Calculated properties

[r2SCAN+rVV10] ScHf3P4 (space group No. 221): shear modulus = 86 GPa, modulus of elasticity in tension = 216 GPa
[r2SCAN] manganese silicon nitride (MnSiN2) (space group No. 33): shear modulus = 97 GPa, modulus of elasticity in tension = 249 GPa
[r2SCAN] Mo20FeSi42 (space group No. 3): shear modulus = 167 GPa, modulus of elasticity in tension = 400 GPa
[r2SCAN] Y2ZrO5 (space group Pnma): shear modulus = 104 GPa, modulus of elasticity in tension = 263 GPa
[r2SCAN+rVV10] Ag8Cd3InCmSn3Te12S4 (space group Pm): shear modulus = 12 GPa, modulus of elasticity in tension = 33 GPa
[r2SCAN] Re2Si3 (space group No. 139): shear modulus = 75 GPa, modulus of elasticity in tension = 205 GPa
[r2SCAN+rVV10] CsZn4Ga5Se12 (space group P1): shear modulus = 24 GPa, modulus of elasticity in tension = 61 GPa
[r2SCAN+D4] BiGeSe2I (space group No. 186): shear modulus = 15 GPa, modulus of elasticity in tension = 38 GPa
[PBEsol] Lu7ScHf6N14 (space group No. 148): shear modulus = 177 GPa, modulus of elasticity in tension = 423 GPa
[r2SCAN] Ba3PtZrSe3S3 (space group No. 9): shear modulus = 22 GPa, modulus of elasticity in tension = 56 GPa
[r2SCAN] RaBe13 (space group No. 226): shear modulus = 84 GPa, modulus of elasticity in tension = 188 GPa
[r2SCAN+rVV10] bismuth dioxide (BiO2) (space group No. 15): shear modulus = 52 GPa, modulus of elasticity in tension = 132 GPa
[r2SCAN+rVV10] HgZn6O7 (space group No. 5): shear modulus = 32 GPa, modulus of elasticity in tension = 88 GPa
[PBEsol] Ti2Ir3Ga (space group No. 12): shear modulus = 105 GPa, modulus of elasticity in tension = 276 GPa
[r2SCAN+rVV10] Cu3As (space group P63cm): shear modulus = 26 GPa, modulus of elasticity in tension = 73 GPa
[r2SCAN] LuHf2Re6 (space group No. 166): shear modulus = 65 GPa, modulus of elasticity in tension = 180 GPa
[r2SCAN] ZrAsP (space group P4/nmm): shear modulus = 47 GPa, modulus of elasticity in tension = 126 GPa
[r2SCAN] RbNb5O13 (space group No. 57): shear modulus = 45 GPa, modulus of elasticity in tension = 119 GPa
[r2SCAN+rVV10] HgOS (space group No. 4): shear modulus = 10 GPa, modulus of elasticity in tension = 27 GPa
[r2SCAN] Cu27Pb2Sn24Bi4 (space group No. 12): shear modulus = 32 GPa, modulus of elasticity in tension = 84 GPa
[r2SCAN+rVV10] zinc-blende beryllium polonide (space group No. 216): shear modulus = 35 GPa, modulus of elasticity in tension = 85 GPa
[r2SCAN] MgBeF4 (space group Ia-3d): shear modulus = 27 GPa, modulus of elasticity in tension = 74 GPa
[r2SCAN+rVV10] SrMgMo6S8 (space group No. 1): shear modulus = 34 GPa, modulus of elasticity in tension = 89 GPa
[r2SCAN] ScTi2Mo2Tc2 (space group No. 166): shear modulus = 75 GPa, modulus of elasticity in tension = 196 GPa
[r2SCAN] UReB4 (space group No. 55): shear modulus = 216 GPa, modulus of elasticity in tension = 504 GPa
[r2SCAN] Pb2Hf3O8 (space group No. 12): shear modulus = 35 GPa, modulus of elasticity in tension = 90 GPa
[PBEsol] Dy5Lu3Ir2In2 (space group F-43m): shear modulus = 35 GPa, modulus of elasticity in tension = 90 GPa
[r2SCAN+rVV10] Al15GeTe8S16 (space group No. 8): shear modulus = 20 GPa, modulus of elasticity in tension = 50 GPa
[r2SCAN] Ir2Ga2Ge (space group No. 60): shear modulus = 85 GPa, modulus of elasticity in tension = 220 GPa
[r2SCAN+rVV10] Cs2S4O13 (space group P-1): shear modulus = 9 GPa, modulus of elasticity in tension = 22 GPa
[r2SCAN] CsSbSe2 (space group No. 14): shear modulus = 8 GPa, modulus of elasticity in tension = 20 GPa
[r2SCAN] CsC6O3NH4 (space group No. 14): shear modulus = 4 GPa, modulus of elasticity in tension = 12 GPa